| compound | theory | result |
|---|---|---|
| oxygen jump along the Si²⁺–O–Si⁴⁺ bridge (across 20, Si–O–Si angle of 149°) with the bridging oxygen replaced by NH at the +6.0% strained SiO₂/Si(001) interface (model B) | hybrid DFT (HSE06) | E_f (relative to the atom in c-Si) 2.65 eV; diffusion barrier 1.41 eV |
| O adsorbed on monolayer Pd on Au(111) after exposure to 30 L of O₂ at 400 K | PET-MAD (a learned potential) | differential O adsorption energy at the final coverage -1.42 eV; mean ΔE_ads per adsorbed O atom -1.98 eV |
| Si hopping along Si⁰-Ge(for Si²⁺)-O at a Si(001)/SiO2 interface, model A (entry 30: Si-Si 2.39 Å, Si-O-Si 141°) | PET-MAD (a learned potential) | E_f (relative to the atom in c-Si) 4.05 eV; energy after the jump minus energy before -2.28 eV |
| O hopping along Si¹⁺-O-Si³⁺ at a Si(111)/SiO2 interface, model E (across 33: Si-O-Si 142°) | PET-MAD (a learned potential) | energy after the jump minus energy before 0.000122 eV; diffusion barrier 0.692 eV |
| O adlayer on a monolayer Co film on Ni(111) under an imposed strain of +3.6% | r2SCAN (our DFT code, four layers) | adsorption energy of oxygen at a coverage of 1/4 ML -3.08 eV; ΔWF at 1/4 ML coverage 0.32 eV |
| antimony dopant replacing silicon at site 1 of atomic plane 3 (coordinated by 4 Si) at the interface between silicon and amorphous Ti₀.₅₀Si₀.₅₀, sample 7 | r2SCAN (VASP, relaxed) | E_seg (bulk → site) 0.0343 eV; change in electron barrier height (ΔΦ_B,n) -0.386 eV; volume increase due to the dopant 8.40 Å^3 |
| P hopping along Si³⁺-O-Si⁴⁺ at a Si(110)/SiO2 interface, model A (across 19: Si-O-Si 143°) at +5.0% strain | PET-MAD (a learned potential) | energy after the jump minus energy before 0.079 eV; diffusion barrier 1.21 eV |
| Σ3(112) boundary in tungsten, modeled in a 2-fold cell, with P occupying interstitial void 1 and Cl substituting for W at the roomy site | PET-MAD (a learned potential) | E_seg per defect -1.08 eV; grain boundary expansion 1.40 angstrom |